interstitial F at the C54-TiSi₂(001)/N-terminated TiN(111) coincidence interface (most stable site, one solute atom per 1.38 nm², matched at 7:19 surface cells, rotated by 4.2°, TiN strained by -3.1% and -3.6%, with a the shortest axis and c the longest) was studied in r²SCAN (remark: an idealized interface, with no sites tried inside the TiN), where its shortest F-Si distance from the solute equals 1.71 Å, its shortest F-Ti distance from the solute equals 2.21 Å, its Bader charge of the F solute equals -0.94 e and its Voronoi volume of the F solute equals 13.8 Å³.